NaLiSrGeS4 in I-4 was studied in r2SCAN0, where its calculated VBM–CBM gap equals 4.55 eV.
Within GGA-PBE, monoclinic NiPtGeSi in P2₁ is found to have a lattice parameter a of 4.946 Å, a b-axis length of 4.601 Å, a lattice constant c of 5.146 Å, a density of 10.21 g cm⁻³, an avg. NN distance rNN of 2.425 Å and a conventional unit-cell parameter β of 99.96 deg.